harmonic transition-state theory on rev-vdW-DF2 gives the reaction AlH3(N(CH3)3)* → AlH3* + N(CH3)3* on Mo(110) precovered with 10.7 O per nm² (1.12 nm² cell) (remark: this method missed its lab check on clean surfaces' barriers; the layer has a lower arrangement that the search missed; the layer rearranges into a higher form than its reference, and a lower one may exist; only an estimate, as no saddle converged; may be too fast, as any rise to the separated fragments isn't counted; further bonds break past the saddle) a log10 of the reaction probability per collision from the gas (300 °C, if the layer doesn't block it) of 0.0.
harmonic transition-state theory on optB88-vdW//rev-vdW-DF2 predicts that H2O(ads) → OH(ads) + H(ads) on Ru(10-15) at a C2H5 precoverage of 5.9 nm⁻² (surface cell area 1.35 nm²) (remark: the same calculation in rev-vdW-DF2 missed its lab check on clean surfaces' barriers; the layer has a lower arrangement that the search missed; the search may have missed a lower arrangement of the layer; any barrier to entering the layer is left out) has a log10 of the reaction probability per collision from the gas (300 °C, if the layer doesn't block it) of -4.8.
harmonic transition-state theory on r2SCAN+rVV10//rev-vdW-DF2 predicts that the reaction Ir(cod)(Cp)* → Ir(cyclo[CCHCHCHCH])(cod)* + H* on Ir(211) precovered with 5.5 H per nm² (1.82 nm² cell, cod: 1,5-cyclooctadiene) (remark: the same calculation in rev-vdW-DF2 missed its lab check on clean surfaces' barriers; the barrier may be far too high, as the path may not begin at the reactant's lowest pose; may be too fast, as any rise to the separated fragments isn't counted) has a log10 of the reaction probability per collision from the gas (300 °C, if the layer doesn't block it) of 0.0.
harmonic transition-state theory on optB88-vdW//rev-vdW-DF2 predicts that CH3CH2OH* → CH2CH2OH* + H* on Rh(111) at a MeCp precoverage of 1.9 nm⁻² (surface cell area 1.57 nm²) (remark: the same calculation in rev-vdW-DF2 missed its lab check on clean surfaces' barriers; any barrier to entering the layer is left out) has a log10 of the reaction probability per collision from the gas (300 °C, if the layer doesn't block it) of -4.4.